Task: estimate the PBE0-D3(BJ)//ωB97X-D3(BJ) result for the gas-phase protolysis CoCp2 + HCOOH → Co(HCOO)Cp + CpH (remark: the same calculation in ωB97M-V missed its lab check on activation energies; part of the path wasn't followed, so the barrier may be higher).
Answer: activation enthalpy at 298 K (from separated reactants, doublet path) 68.6 kJ/mol